Computed values

At the r²SCAN+D3(BJ)-ATM+SOC level, Al1 Ga2 N3 Zr6 in C2/m, #12 (remark: doubtful: it includes the strain energy of another functional's geometry) shows a mixing energy relative to Zr2GaN and Zr2AlN in the R-3m structure of 4.292 meV/atom.